DFT results

When the band of the C-C stretch of CH3 bonded to C (mixed with the rock of CH3 bonded to C; skeletal bend at C bonded to three C and N; the highest in wavenumber of 3 such; 4 modes per cell) at the reacting site after the step O-H* + Mo(NtBu)2(NMe2)2 → O-Mo(NtBu)2(NMe2)* + HNMe2 on α-cristobalite SiO2(101) surface with 4.9 single silanol groups per nm² (cell area 1.6 nm²) is calculated with rev-vdW-DF2 (remark: such values missed their lab check in r2SCAN+rVV10; the product may have lower forms), the intensity-weighted band center in the harmonic approximation is 1196 1/cm.